Computed values

We ran HSE06-D3(BJ)//r2SCAN+rVV10 on the etch step *HfF4 + *O + HF(g) + H2O(g) → *HfF4-F + *O-H + H2O(g) (HF splitting its H-F bond over HfF4 and O, with H2O as the proton's relay) on a-HfO₂ with 6.7 F/nm² (1.19 nm² cell, Hf site starting with 1.96, 2.03 and 2.03 Å bonds to O and 2.16, 2.18, 2.25 and 2.43 Å bonds to F) (remark: not checked against measurements; one patch of a glass that a learned potential made; one site of one small amorphous model; other bonds change too; the product isn't quite the equation's; the surface is metastable, as it has a lower form) and found that its energy of the separated products relative to the separated reactants is -1.37 eV, its reaction energy with products still adsorbed, relative to the separated reactants is -1.97 eV and its desorption energy of the gaseous reaction product is 0.60 eV.